DFT results

DFT (LDA) predicts that substitutional Pb on the Ta site in anti-CdI2-type tantalum hemicarbide (1 in 18) (remark: doubtful: it includes the strain energy of another functional's geometry) has an energy of substitution of 4.94 eV.